HSE06 gives InTa3O9 (P2_1/m) a theoretical least direct gap of 4.60 eV.
TASK gives Ga3AlP4 (I-42m) a theoretical excess of the least direct gap over the band gap in TASK of 0.12 eV.
AMSET without the carriers' screening of phonons (r²SCAN's bands fitted to HSE06's, with spin-orbit coupling) predicts that Sr5As3Cl (P6_3/mcm) has a share of polar phonons in the pure crystal's scattering of holes at 600 K of 99 %, a ratio of the best axis's peak power factor with holes at 600 K by AMSET to the worst axis's at that doping of 3.9, a peak power factor with holes at 600 K by AMSET along the best axis of 4.7 μW/(cm K²), a conductivity with 10¹⁹ holes per cm³ at 600 K by AMSET of 48 S/cm and a mobility with 10¹⁹ holes per cm³ at 600 K by AMSET of 30 cm²/(V s).
HSE06 predicts that MgGe(BO3)2 (R-3) has a theoretical least direct gap of 6.75 eV.
r²SCAN+U predicts that TiV2O4 (Fd-3m) (remark: without scattering by spins) has a lattice thermal conductivity along a at 300 K by the Boltzmann equation in r2SCAN+U of 29.79 W/(m K), a lattice thermal conductivity along b at 300 K by the Boltzmann equation in r2SCAN+U of 29.79 W/(m K), a lattice thermal conductivity along c at 300 K by the Boltzmann equation in r2SCAN+U of 29.79 W/(m K), a lattice thermal conductivity in its best direction at 300 K by the Boltzmann equation in r2SCAN+U of 29.79 W/(m K) and a mean lattice thermal conductivity with one isotope of each element at 300 K by the Boltzmann equation in r2SCAN+U of 29.94 W/(m K).
an optimally tuned hybrid (PBE-based) predicts that Ca5Zr3F22 (P2_12_12) has a tuned share of exact exchange at short range of 45.9 % and a spread of the Wannier function that it's tuned on of 0.60 Å².
r2SCAN gives GeVO4 (I4_1md) a volume of 9.6 Å³/atom.
HSE06 predicts that ScInS3 (R3m) has a theoretical least direct gap of 2.47 eV.